Q: What does GGA-PBEsol give for RbKTc2O8 (No. 82)?
A: The m_e* is 2.43 m_e.

Q: What does rev-vdW-DF2 give for a sheet of SnPS3 (R-3) (2 layers)?
A: The m_e* is 0.73 m_e.

Task: estimate the DFT-LDA result for InGaSe2 (Pm).
Answer: m_e* 0.06 m_e

Q: What does r2SCAN+D3(BJ) give for W2MoS5Se (Cm) (remark: doubtful)?
A: The m_e* is 0.63 m_e.

Task: estimate the r²SCAN result for Ba3SrS6 (No. 44).
Answer: m_e* 0.66 m_e

Task: estimate the r2SCAN+D3(BJ) result for InTeI (P21/c).
Answer: m_e* 0.83 m_e

Task: estimate the SCAN result for AlScO3 (No. 155).
Answer: m_e* 1.93 m_e

Task: estimate the DFT-LDA result for a sheet of BiInSe3 (No. 160) (layer count 1).
Answer: m_e* 0.14 m_e

Task: estimate the GGA-PBEsol result for Cu4BrCl3 (No. 215).
Answer: m_e* 0.18 m_e

Q: What does GGA-PBEsol give for MgCdZn2Se3S (No. 8)?
A: The m_e* is 0.12 m_e.

Task: estimate the PBE+D3(BJ) result for MgCd2Cl6 (No. 162).
Answer: m_e* 0.40 m_e

Q: What does r²SCAN give for Ca2ZrHfO6 (No. 160)?
A: The m_e* is 0.57 m_e.

Task: estimate the PW91 result for CsKY2Cd2N4 (No. 121) (remark: doubtful: the gap is so narrow that the bands may be inverted).
Answer: m_e* 0.24 m_e

Task: estimate the r²SCAN result for a sheet of Mo3S4Se2 (No. 8) (2-layer).
Answer: m_e* 0.52 m_e

Task: estimate the GGA-PBE result for Mg5HgSTe3Se2 (No. 8).
Answer: m_e* 0.17 m_e

Q: What does DFT-LDA give for a sheet of 3R-MoSe2 (layer count 1) (remark: doubtful)?
A: The m_e* is 0.56 m_e.

Q: What does vdW-DF-C09 give for Li2TaNbO6 (No. 148)?
A: The m_e* is 0.60 m_e.

Task: estimate the vdW-DF result for Ba5Ta2Nb2O15 (No. 164).
Answer: m_e* 0.88 m_e

Task: estimate the GGA-PBEsol result for Zn6SeTe5 (No. 5).
Answer: m_e* 0.09 m_e

Task: estimate the r²SCAN result for a sheet of Zn3PbSi2Cl18.
Answer: m_e* 2.29 m_e

Q: What does GGA-PBEsol give for CaTe2 (No. 205)?
A: The m_e* is 0.99 m_e.

Task: estimate the GGA-PBEsol result for Be3ZnS2Se2 (R3m).
Answer: m_e* 0.38 m_e

Q: What does GGA-PBE give for MgTe (No. 216)?
A: The m_e* is 0.17 m_e.

Task: estimate the GGA-PBEsol result for SnGe2SiO8 (No. 44).
Answer: m_e* 0.25 m_e